Simulation summary

crystal & space group & theory & heat of formation [eV/atom] \\
\hline
NaSn6As7 & R-3 & r²SCAN & -0.1 \\